Simulation summary

formula; space group; method; remark; result
Gd15MnO24; C2; r2SCAN; the magnetic order is undecided; "largest atomic moment 6.85 μB; magnetisation 0.32 T; lead of parallel spins over the best other order -5 meV per magnetic atom"
Mn4VN5; I4/m; r2SCAN; -; "largest atomic moment 3.27 μB; magnetisation 0.00 T; size of the spin polarisation at Fermi level 0.00 %"
CuTiVS4; Pmma; r2SCAN; the magnetic order is undecided; "largest atomic moment 1.65 μB; magnetisation 0.19 T; lead of parallel spins over the best other order 3 meV per magnetic atom"
V6Ni20ZnGa; P21/m; r2SCAN; -; "largest atomic moment 0.38 μB; magnetisation 0.00 T; size of the spin polarisation at Fermi level 0.00 %"
K2CoO3; Cmcm; r2SCAN; -; "largest atomic moment 2.75 μB; magnetisation 0.00 T; lead of parallel spins over the best other order -389.7 meV per magnetic atom"
MnTa2F12; R-3; r2SCAN+U+rVV10; the magnetic order is undecided; "largest atomic moment 4.27 μB; magnetisation 0.29 T; lead of parallel spins over the best other order 0.0 meV per magnetic atom"
YWO4; P2/c; r2SCAN; -; "largest atomic moment 0.33 μB; magnetisation 0.00 T; lead of parallel spins over the best other order -14 meV per magnetic atom"
V5O12; C2; r2SCAN+U; the magnetic order is undecided; "largest atomic moment 0.68 μB; magnetisation 0.05 T; lead of parallel spins over the best other order 1 meV per magnetic atom"
EuGa18B5ON23; P1; r2SCAN; -; "largest atomic moment 6.52 μB; magnetisation 0.00 T; lead of parallel spins over the best other order -1 meV per magnetic atom"
GdHf6TaO16; P1; HSEsol; the magnetic order is undecided; "largest atomic moment 6.83 μB; magnetisation 0.30 T; lead of parallel spins over the best other order 0.0 meV per magnetic atom"
Ca16La7BeSb8O48; P1; r2SCANh; the magnetic order is undecided; largest atomic moment 0.71 μB
KCr3Ir2S8; C2/m; r2SCAN; the magnetic order is undecided; "largest atomic moment 2.77 μB; magnetisation 0.40 T; lead of parallel spins over the best other order 0.0 meV per magnetic atom"
Co2SeS3; R-3; r2SCAN; -; "largest atomic moment 1.29 μB; magnetisation 0.26 T; size of the spin polarisation at Fermi level 100 %; lead of parallel spins over the best other order 68 meV per magnetic atom"
Ti6Hg2O3; P-3m1; r2SCAN; the magnetic order is undecided; "largest atomic moment 0.19 μB; magnetisation 0.00 T; size of the spin polarisation at Fermi level 0.00 %; lead of parallel spins over the best other order 0.0 meV per magnetic atom"
Y7CmB16; P6/mmm; r2SCAN; -; "largest atomic moment 6.60 μB; magnetisation 0.00 T; size of the spin polarisation at Fermi level 0.00 %; lead of parallel spins over the best other order -16 meV per magnetic atom"
HfMn2Al5; I4/mmm; r2SCAN; -; "largest atomic moment 2.95 μB; magnetisation 0.54 T; size of the spin polarisation at Fermi level 28 %; lead of parallel spins over the best other order 10 meV per magnetic atom"
CoCuGa2; Fm-3m; r2SCAN; -; "largest atomic moment 0.88 μB; magnetisation 0.00 T; size of the spin polarisation at Fermi level 0.00 %; lead of parallel spins over the best other order -33 meV per magnetic atom"
RuNbO4; P-421m; r2SCAN; -; "largest atomic moment 0.42 μB; magnetisation 0.00 T; lead of parallel spins over the best other order -4.6 meV per magnetic atom"
CsRbGdLuO4; P2/m; r2SCAN+rVV10; -; "largest atomic moment 6.86 μB; magnetisation 0.00 T; lead of parallel spins over the best other order -2 meV per magnetic atom"
SnV16S24; P-1; r2SCAN; -; "largest atomic moment 1.86 μB; magnetisation 0.00 T"
Ni27Os2O30; P-1; r2SCAN+U; -; "largest atomic moment 1.66 μB; magnetisation 0.04 T; lead of parallel spins over the best other order -90 meV per magnetic atom"
Sc2NiGa; Fm-3m; r2SCAN; -; "largest atomic moment 0.52 μB; magnetisation 0.00 T; size of the spin polarisation at Fermi level 0.00 %; lead of parallel spins over the best other order -11 meV per magnetic atom"
Mg3FePt12; P4/mmm; r2SCAN; the magnetic order is undecided; "largest atomic moment 3.55 μB; magnetisation 0.00 T; size of the spin polarisation at Fermi level 0.00 %; lead of parallel spins over the best other order -2 meV per magnetic atom"
cubic quadruple perovskite CaMn7O12; -; r2SCAN; -; "largest atomic moment 3.37 μB; magnetisation 1.58 T; size of the spin polarisation at Fermi level 100 %; lead of parallel spins over the best other order 11 meV per magnetic atom"